Simulation summary

Task: estimate the DFT (r2SCAN) result for Ti impurity in MoSi2 (space group I4/mmm) (element-rich limits at μ_i = μ_i(pure element) or where a vacancy formation energy reaches zero, other compounds neglected) (remark: this method missed its lab check; may not be converged with the cell's size; this route is in doubt).
Answer: equilibrium activation energy of diffusion by Mo vacancies, from its most stable site (Mo-rich) 10.43 eV and equilibrium activation energy of diffusion by Mo vacancies, from its most stable site (Si-rich) 8.73 eV